Simulation summary

formula  space group  method  electronic DOS in a window of about ±0.4 eV centered on the Fermi energy [states/eV per atom]
Ba3Ir4Ge4  I-42m  r2SCAN+rVV10  0.508
La2Zn4SnGe3  #115  HSE06  0.314